First-principles data

In at the Σ19 (331)[1-10] symmetric tilt grain boundary in fcc Cu, substituting for Cu 0.9 Å from the boundary plane, one solute atom per 1.11 nm² by r2SCAN meta-GGA (remark: this method missed its lab check) => segregation energy from a substitutional site in bulk Cu (negative if bound) -0.14 eV